Task: estimate the r²SCAN result for Al2AuSc2 (P4/mbm).
Answer: elastic modulus c11 135 GPa, elastic modulus c12 112 GPa, elastic modulus c13 57.3 GPa, elastic modulus c33 146 GPa, elastic modulus c44 71.5 GPa and elastic modulus c66 68.1 GPa

Task: estimate the r²SCAN result for Nb2ZnSe4 (C2/m).
Answer: Drude plasma frequency 1.97 eV, √⟨v_F²⟩ 2.86 ×10⁵ m/s, product of resistivity and mean free path 41.1 ×10⁻¹⁶ Ω m², minimum plasma frequency 1.42 eV, max. plasma freq. 2.34 eV and product of bulk resistivity and mean free path (ρ0λ) along the optimal axis 33.5 ×10⁻¹⁶ Ω m²